Calculated properties

Compound  System  Functional  Remark  Result
N diffusion along the coincidence interface of Mo(110) with N-terminated WC-type TaN(0001)  15:14 heterointerface supercell, azimuthal angle 0.4°, misfit strain of 1.4% and -0.7% accommodated in TaN  PBEsol  the same calculation in r2SCAN missed its lab check; an idealized interface  barrier to interstitial diffusion of N along [-111] 2.35 eV; barrier to interstitial diffusion of N along [1-12] 2.35 eV
N diffusion along the coincidence interface of W(001) with TiN(001)  8:9 heterointerface supercell, azimuthal angle 45°, misfit strain of -0.2% and -0.2% accommodated in TiN  RPBE  the same calculation in r2SCAN missed its lab check; an idealized interface  barrier to interstitial diffusion of N along [010] 2.23 eV; barrier to interstitial diffusion of N along [-100] 2.23 eV